DFT results

| Compound | Case | Functional | Remark | IR intensity per cell with the field normal to the surface [km/mol] |
|---|---|---|---|---|
| hydroxylated (101) face of α-cristobalite SiO2 with 4.9 OH nm⁻² present as single silanols | band of the rock of CH3 bonded to N (the highest in wavenumber of 3 such; 3 modes per cell) at the reacting site after the step O-H* + Mo(NMe2)4 → O-Mo(NMe2)3* + HNMe2, 1.6 nm² cell | r²SCAN+rVV10 | not checked against measurements; the product may have lower forms | 2.7 |